Calculated properties

Formula  Space group  Method  Remark  Result  measured
YScIn4Al2N8  Fmm2  PBE  doubtful  average high-frequency dielectric constant 9.370; static refractive index n(0) averaged over directions 3.061  -
BaCl2  Pnma  LDA  -  average high-frequency dielectric constant 3.525; static refractive index n(0) averaged over directions 1.877  refractive index 1.736 (α)
Cu3TaSe2S2  Cmm2  r2SCAN  -  average high-frequency dielectric constant 6.221; static refractive index n(0) averaged over directions 2.494  -
YScTaNbO8  P2  PBEsol  -  average high-frequency dielectric constant 5.086; static refractive index n(0) averaged over directions 2.255  -
hafnium germanate  Pc  PBE  -  average high-frequency dielectric constant 4.723; static refractive index n(0) averaged over directions 2.173  -
ordered AlSb0.5As0.5  Pmc21  PBE  doubtful  average high-frequency dielectric constant 10.95; static refractive index n(0) averaged over directions 3.309  -
Ga2AlInO6  R3  PBE  -  average high-frequency dielectric constant 4.309; static refractive index n(0) averaged over directions 2.076; birefringence (ne − no) -0.053  -
MgZn3Si4O12  C2  PBEsol  -  average high-frequency dielectric constant 3.164; static refractive index n(0) averaged over directions 1.779  -
hafnium silicate  I-4m2  PBEsol  -  average high-frequency dielectric constant 3.891; static refractive index n(0) averaged over directions 1.973; birefringence (ne − no) 0.040  HfSiO4 (phase not stated): electronic permittivity 3.8